DFT results

* Hf2Al (space group P-62m), on the lattice of Ti2Al: GGA-PBEsol electronic density of states near the Fermi level (within about 0.2 eV) 0.698 states/eV per atom
* ScZrRuCo (space group P4mm), +2.4% biaxial strain in the (100) plane: r²SCAN electronic density of states near the Fermi level (within about 0.2 eV) 0.414 states/eV per atom, average vF 3.430 10⁵ m/s, E_strain 18.18 meV per atom, mean in-plane stress σ∥ (positive = tensile) 7.082 GPa
* ordered Nb0.75Ta0.25 (space group Fm-3m): r²SCAN electronic density of states near the Fermi level (within about 0.2 eV) 1.421 states/eV per atom, average vF 5.448 10⁵ m/s, directionally averaged bare plasma frequency 8.948 eV, product of resistivity and electron mean free path, averaged over directions 4.150 10⁻¹⁶ Ω m²
* Lu3AlC (space group Pm-3m), on the lattice of Sc3AlC: WC electronic density of states near the Fermi level (within about 0.2 eV) 0.252 states/eV per atom
* ordered Sc3Si0.5Ge0.5C (space group Fm-3m), +1.6% biaxial strain in the (001) plane, other dimensions held: WC electronic density of states near the Fermi level (within about 0.2 eV) 0.495 states/eV per atom
* VWCN (space group Pmn21), on the lattice of NbWCN: OFR2 electronic density of states near the Fermi level (within about 0.2 eV) 0.137 states/eV per atom
* WNi3 (space group P63/mmc): AM05 electronic density of states near the Fermi level (within about 0.2 eV) 0.961 states/eV per atom
* LaSc2Ni (space group P4/mmm): GGA-PBEsol electronic density of states near the Fermi level (within about 0.2 eV) 1.100 states/eV per atom, average vF 3.118 10⁵ m/s, isotropic shear modulus μ (Hill approximation) 30.76 GPa, Hill-averaged Young's modulus 78.69 GPa, C11 117.3 GPa, C12 38.95 GPa
* D022 NbAl3, -2.4% biaxial strain in the (110) plane, other dimensions held: r²SCAN electronic density of states near the Fermi level (within about 0.2 eV) 0.139 states/eV per atom, E_strain 21.89 meV per atom, mean in-plane stress σ∥ (positive = tensile) -9.844 GPa
* Ti2VGeSi5 (space group C2): HSE electronic density of states near the Fermi level (within about 0.2 eV) 0.259 states/eV per atom
* ordered MoGe0.5Si1.5 (space group C2): HSE03+SOC electronic density of states near the Fermi level (within about 0.2 eV) 0.139 states/eV per atom
* RhPd (space group R-3m): vdW-DF2 electronic density of states near the Fermi level (within about 0.2 eV) 2.087 states/eV per atom, average vF 3.130 10⁵ m/s, directionally averaged bare plasma frequency 6.664 eV, intraband plasma frequency ωp (E ∥ ab) 6.675 eV, unscreened plasma frequency along c 6.642 eV, product of resistivity and electron mean free path, averaged over directions 4.677 10⁻¹⁶ Ω m²